Simulation summary

| Formula | Case | Method | Remark | Quadrupole coupling C_Q of ¹⁷O [MHz] |
|---|---|---|---|---|
| InGaZnO4 with an amorphous structure | O atom (bonded to 1 Ga and 2 Zn; 3.23 Å from the defect) at interstitial H (charge -1; as a hydroxyl; nearest metals Zn at 2.3 Å, Ga at 2.3 Å, Ga at 2.5 Å, Ga at 2.6 Å and Zn at 2.9 Å) | HSE06 on r2SCAN geometries | such values missed their lab check; a learned potential made the glass; it may ionize in a larger cell; metals trap two of the electrons, and in HSE06 such forms are almost never as stable as charge +1 | 4.56 |